When CsLaZr₂O₆ (Amm2) (-2% uniaxial strain along [010]) is calculated with GGA-PBEsol, the calculated band gap is 3.0 eV.
Measurements on Se (α, blue, hexagonal, P3121) find a density of 4.79 g/cm³ (293 K). When Se (C2/m) is calculated with GGA-PBE, the density is 5.664 g/cm³, the mean distance to the nearest neighbour is 2.676 Å, the lattice constant a is 6.940 Å, the lattice constant b is 3.869 Å, the β of the conventional cell is 91.87 ° and the mean distance from the Se site to its 6 nearest neighbours is 2.864 Å.